calcium-doped HfO2 in the polar Pca2_1 phase, Ca on 3.12% of cation sites with compensating V_O on 1.56% of O sites, (111) film at -3% biaxial strain, one quasi-random Hf31CaO63 cell, uniform polarization reversal with the polar and spacer layers swapping roles by r2SCAN+rVV10 (remark: this method missed its lab check; real films switch at far lower fields) -> forward intrinsic coercive field (maximum-slope estimate from the switching path) 11.7 MV/cm, intrinsic Ec from the steepest slope of the path (backward) 6.0 MV/cm
gas-phase dissociation Si(CH2tBu)F3 → SiF3 + CH2tBu by r2SCAN-D4//ωB97X-D3(BJ) (remark: not checked against measurements) -> 0 K bond dissociation energy 3.90 eV